Computed values

[r2SCAN+rVV10] Cu2NiWS5 (space group P3) (remark: the magnetic order is undecided): net spin moment = 0.1 μ_B/atom
[r2SCAN] Mg7Zn2Fe21O39N (space group Cm): net spin moment = 0.9 μ_B/atom